Computed values

1. rock-salt YS in Fm3̄m, cubic, spin-orbit: if heavy: r²SCAN logarithmic mean energy of the phonons that couple in r2SCAN, with any correction for spin-orbit coupling 14.6 meV, London penetration depth without defects in r2SCAN, with any correction for spin-orbit coupling 37 nm, coherence length without defects in r2SCAN, with any correction for spin-orbit coupling 164 nm, spread of the superconducting gap over the Fermi surface in r2SCAN, with any correction for spin-orbit coupling 62 %, product of λ and the phonons' mean square energy in r2SCAN, with any correction for spin-orbit coupling 235 meV²
2. NaGaAlSnAs₃ in R3m, rhombohedral, temperature: 300: Boltzmann equation in PET-MAD, on a structure that the potential relaxed and DFT didn't mean lattice thermal conductivity at 300 K by the Boltzmann equation in a learned potential 6.36 W/(m K), lattice thermal conductivity in its best direction at 300 K by the Boltzmann equation in a learned potential 8.75 W/(m K), lattice thermal conductivity in its worst direction at 300 K by the Boltzmann equation in a learned potential 1.59 W/(m K), ratio of the best direction's lattice thermal conductivity to the worst's at 300 K by the Boltzmann equation in a learned potential 5.51, mean lattice thermal conductivity with one isotope of each element at 300 K by the Boltzmann equation in a learned potential 6.51 W/(m K), mean width of the phonons, as a share of their frequency, at 300 K by the Boltzmann equation in a learned potential 0.94 %
3. Li₂Mg₃Ge₂Te₆ in R3̄m, rhombohedral: r2SCAN+rVV10 shear modulus 23 GPa, Young's modulus 59 GPa
4. Sc₂WC₃ in P3₁12, trigonal: Meep, on r2SCAN contrast of the mask's dense lines 95.4 %, mask's difference in best focus between two pitches 6.7 nm
5. PbLuCuSe₂S in Pnma, orthorhombic: HSE theoretical band gap 1.9 eV
6. CaPbSe₂ in P4/mmm, tetragonal: HSE theoretical least direct gap 1.02 eV
7. Bi₂W₂O₉(310) slab in Pbcn, orthorhombic: r²SCAN surface energy 0.6 J/m2
8. W₂AsTe₄ in P3̄m1, trigonal: r2SCAN+rVV10 (remark: with spin-orbit coupling) energy above competing phases 38 meV/atom